First-principles data

* monoclinic HfO<sub>2</sub>, In atom occupying a Hf lattice site (In<sub>Hf</sub>), charge +1, spin 1, about C1 symmetry, nucleus: O with 2 Hf at 2.07 to 2.10 Å and 1 In at 2.08 Å, 2.77 Å from the atom with the most spin: DD-PBE0 on HSE06 geometries (remark: a lower, rearranged state exists) isotropic part of the ¹⁷O hyperfine tensor -6.57 MHz, electron–nuclear dipolar coupling constant T for ¹⁷O (A∥ = A<sub>iso</sub> + 2T) -3.31 MHz, quadrupolar coupling constant χ of oxygen-17 -2.85 MHz, integrated spin magnetization in the atom's Voronoi volume 0.073 electrons
* low quartz (SiO<sub>2</sub>), Al–C defect pair (Al<sub>Si</sub>–C<sub>Si</sub>), charge +1, spin 1, about C1 symmetry, nucleus: O with 1 Si at 1.66 Å, with the most spin: PBEsol on HSE06 geometries isotropic part of the ¹⁷O hyperfine tensor -10.6 MHz, electron–nuclear dipolar coupling constant T for ¹⁷O (A∥ = A<sub>iso</sub> + 2T) -58.2 MHz, quadrupolar coupling constant χ of oxygen-17 -13.3 MHz, integrated spin magnetization in the atom's Voronoi volume 0.845 electrons